Compound & Space group & Case & Method & Remark & Result \\
\hline
Al$_{3}$Ni & Pnma & Al$_\text{Ni}$ & PBEsol + dilute-defect thermodynamics & not checked against measurements & apparent defect formation energy at 300 °C, stoichiometric composition 1.61 eV; effective formation energy at 300 °C with 0.2 at.% excess Al 0.20 eV; effective formation energy at 300 °C with 0.2 at.% excess Ni 2.66 eV \\
TiSi2 & Fddd & Si vacancy, with a the shortest axis and c the longest & RPBE + dilute-defect thermodynamics & the same calculation in r2SCAN missed its lab check on diffusion in compounds & apparent defect formation energy at 300 °C, stoichiometric composition 2.33 eV; effective formation energy at 300 °C with 0.2 at.% excess Si 3.27 eV; effective formation energy at 300 °C with 0.2 at.% excess Ti 1.56 eV \\
ScAl & Pm$\bar{3}$m & Al$_\text{i}$, two Al atoms sharing one Al site, pair axis roughly ∥ ⟨1-10⟩ & RPBE + dilute-defect thermodynamics & not checked against measurements & apparent defect formation energy at 300 °C, stoichiometric composition 2.93 eV; effective formation energy at 300 °C with 0.2 at.% excess Al 2.41 eV; effective formation energy at 300 °C with 0.2 at.% excess Sc 3.28 eV \\
Ni3Si & Pm-3m & interstitial Ni, Ni-Ni dumbbell on Ni's site, oriented about ⟨100⟩ & RPBE + dilute-defect thermodynamics & not checked against measurements; uses lower magnetic states in which it wasn't relaxed & apparent defect formation energy at 300 °C, stoichiometric composition 3.06 eV; effective formation energy at 300 °C with 0.2 at.% excess Ni 2.80 eV; effective formation energy at 300 °C with 0.2 at.% excess Si 3.32 eV \\
RuAl & Pm-3m & interstitial Ru, Ru-Ru dumbbell on Ru's site, oriented about ⟨010⟩ & r²SCAN + dilute-defect thermodynamics & not checked against measurements; uses lower magnetic states in which it wasn't relaxed & apparent defect formation energy at 300 °C, stoichiometric composition 5.21 eV; effective formation energy at 300 °C with 0.2 at.% excess Al 5.69 eV; effective formation energy at 300 °C with 0.2 at.% excess Ru 4.73 eV \\
NiSi & Pnma & V$_\text{Si}$ & RPBE + dilute-defect thermodynamics & the same calculation in r2SCAN missed its lab check on diffusion in compounds & apparent defect formation energy at 300 °C, stoichiometric composition 1.26 eV; effective formation energy at 300 °C with 0.2 at.% excess Ni 0.48 eV; effective formation energy at 300 °C with 0.2 at.% excess Si 2.36 eV \\
CaSi$_{2}$ & R$\bar{3}$m & Ca$_\text{i}$, lowest-energy non-dumbbell interstitial found, in an open site & RPBE + dilute-defect thermodynamics & not checked against measurements & apparent defect formation energy at 300 °C, stoichiometric composition 3.73 eV; effective formation energy at 300 °C with 0.2 at.% excess Ca 2.11 eV; effective formation energy at 300 °C with 0.2 at.% excess Si 4.54 eV \\
Cu$_{3}$Al & Pmmn & Cu$_\text{i}$, ~⟨10-1⟩ Cu-Cu dumbbell interstitial on the Cu sublattice, b > a & RPBE + dilute-defect thermodynamics & not checked against measurements & apparent defect formation energy at 300 °C, stoichiometric composition 2.90 eV; effective formation energy at 300 °C with 0.2 at.% excess Al 2.96 eV; effective formation energy at 300 °C with 0.2 at.% excess Cu 2.84 eV \\
Cu$_{2}$Al$_{3}$ & P$\bar{3}$m1 & Cu$_\text{Al}$, Wyckoff site with 2 equivalent positions per conventional cell, oriented site-symmetry symbol 3m. & PBEsol + dilute-defect thermodynamics & not checked against measurements & apparent defect formation energy at 300 °C, stoichiometric composition 0.20 eV; effective formation energy at 300 °C with 0.2 at.% excess Al 0.25 eV; effective formation energy at 300 °C with 0.2 at.% excess Cu 0.15 eV \\
NiSi$_{2}$ & Fm$\bar{3}$m & Ni$_\text{i}$, lowest-energy non-dumbbell interstitial found, in an open site & PBEsol + dilute-defect thermodynamics & not checked against measurements; which defect holds an off-stoichiometry is unsure & apparent defect formation energy at 300 °C, stoichiometric composition 2.20 eV; effective formation energy at 300 °C with 0.2 at.% excess Ni 1.60 eV; effective formation energy at 300 °C with 0.2 at.% excess Si 3.03 eV \\
Al$_{8}$Mo$_{3}$ & C2/m & Mo$_\text{Al}$, mult. 4, site sym. m, lowest such form obtained, beta = 101° & PBEsol + dilute-defect thermodynamics & not checked against measurements & apparent defect formation energy at 300 °C, stoichiometric composition 1.70 eV; effective formation energy at 300 °C with 0.2 at.% excess Al 3.53 eV; effective formation energy at 300 °C with 0.2 at.% excess Mo 0.00 eV \\
Al$_{3}$Zr & Pm$\bar{3}$m & Zr$_\text{Al}$ & PBEsol + dilute-defect thermodynamics & not checked against measurements & apparent defect formation energy at 300 °C, stoichiometric composition 0.86 eV; effective formation energy at 300 °C with 0.2 at.% excess Al 1.88 eV; effective formation energy at 300 °C with 0.2 at.% excess Zr 0.00 eV \\
CoSi & P2$_{1}$3 & Co$_\text{Si}$ & r²SCAN + dilute-defect thermodynamics & not checked against measurements & apparent defect formation energy at 300 °C, stoichiometric composition 1.10 eV; effective formation energy at 300 °C with 0.2 at.% excess Co 0.00 eV; effective formation energy at 300 °C with 0.2 at.% excess Si 3.30 eV \\
Al$_{6}$Re & Cmcm & Al$_\text{i}$, two Al atoms sharing one Al site, pair axis roughly ∥ ⟨1-12⟩ & r²SCAN + dilute-defect thermodynamics & not checked against measurements & apparent defect formation energy at 300 °C, stoichiometric composition 1.29 eV; effective formation energy at 300 °C with 0.2 at.% excess Al 1.11 eV; effective formation energy at 300 °C with 0.2 at.% excess Re 1.57 eV \\
Al$_{3}$Ti & I4/mmm & V$_\text{Al}$, TiAl3 prototype, Wyckoff site with 4 equivalent positions per conventional cell, site symmetry -4m2 & r²SCAN + dilute-defect thermodynamics & this method missed its lab check on diffusion in compounds; uses lower magnetic states in which it wasn't relaxed & apparent defect formation energy at 300 °C, stoichiometric composition 2.65 eV; effective formation energy at 300 °C with 0.2 at.% excess Al 2.98 eV; effective formation energy at 300 °C with 0.2 at.% excess Ti 2.31 eV \\
Zr$_{4}$Al$_{3}$ & P6/mmm & Al$_\text{i}$, Al-Zr dumbbell on the Zr site, approximately along ⟨120⟩ & RPBE + dilute-defect thermodynamics & not checked against measurements & apparent defect formation energy at 300 °C, stoichiometric composition 3.94 eV; effective formation energy at 300 °C with 0.2 at.% excess Al 3.13 eV; effective formation energy at 300 °C with 0.2 at.% excess Zr 4.75 eV \\
PtAl & P2$_{1}$3 & Pt$_\text{Al}$ & RPBE + dilute-defect thermodynamics & not checked against measurements & apparent defect formation energy at 300 °C, stoichiometric composition 1.40 eV; effective formation energy at 300 °C with 0.2 at.% excess Al 3.57 eV; effective formation energy at 300 °C with 0.2 at.% excess Pt 0.00 eV \\
Ru$_{2}$Si & Pnma & Ru$_\text{i}$, Ru-Ru dumbbell on the Ru site, approximately along ⟨010⟩ & RPBE + dilute-defect thermodynamics & not checked against measurements & apparent defect formation energy at 300 °C, stoichiometric composition 3.99 eV; effective formation energy at 300 °C with 0.2 at.% excess Ru 3.66 eV; effective formation energy at 300 °C with 0.2 at.% excess Si 4.32 eV \\
CuAl & C2/m & V$_\text{Al}$, mult. 4, site sym. m, lowest such form obtained, beta = 125° & PBEsol + dilute-defect thermodynamics & the same calculation in r2SCAN missed its lab check on diffusion in compounds & apparent defect formation energy at 300 °C, stoichiometric composition 1.46 eV; effective formation energy at 300 °C with 0.2 at.% excess Al 1.75 eV; effective formation energy at 300 °C with 0.2 at.% excess Cu 1.26 eV \\
Ru$_{2}$Al$_{3}$ & I4/mmm & Ru$_\text{Al}$, site with mult. 2, site symm. 4/mmm & RPBE + dilute-defect thermodynamics & not checked against measurements; uses lower magnetic states in which it wasn't relaxed & apparent defect formation energy at 300 °C, stoichiometric composition 1.78 eV; effective formation energy at 300 °C with 0.2 at.% excess Al 3.54 eV; effective formation energy at 300 °C with 0.2 at.% excess Ru -0.01 eV \\
OsAl & Pm$\bar{3}$m & V$_\text{Al}$ & r²SCAN + dilute-defect thermodynamics & this method missed its lab check on diffusion in compounds; uses lower magnetic states in which it wasn't relaxed & apparent defect formation energy at 300 °C, stoichiometric composition 3.51 eV; effective formation energy at 300 °C with 0.2 at.% excess Al 4.01 eV; effective formation energy at 300 °C with 0.2 at.% excess Os 3.01 eV \\
AuAl & P2$_{1}$/m & Al$_\text{i}$, Al dumbbell (split interstitial) centred on a lattice site of Al, axis roughly ⟨010⟩, cell angle β = 92° & PBEsol + dilute-defect thermodynamics & not checked against measurements & apparent defect formation energy at 300 °C, stoichiometric composition 2.08 eV; effective formation energy at 300 °C with 0.2 at.% excess Al 1.60 eV; effective formation energy at 300 °C with 0.2 at.% excess Au 2.57 eV \\
Ni$_{2}$Al$_{3}$ & P$\bar{3}$m1 & Ni$_\text{Al}$, Wyckoff site with 1 equivalent positions per conventional cell, oriented site-symmetry symbol -3m. & PBEsol + dilute-defect thermodynamics & not checked against measurements & apparent defect formation energy at 300 °C, stoichiometric composition 2.82 eV; effective formation energy at 300 °C with 0.2 at.% excess Al 3.35 eV; effective formation energy at 300 °C with 0.2 at.% excess Ni 1.95 eV \\
RhSi & Pnma & Rh$_\text{Si}$ & PBEsol + dilute-defect thermodynamics & not checked against measurements & apparent defect formation energy at 300 °C, stoichiometric composition 3.03 eV; effective formation energy at 300 °C with 0.2 at.% excess Rh 0.00 eV; effective formation energy at 300 °C with 0.2 at.% excess Si 6.03 eV \\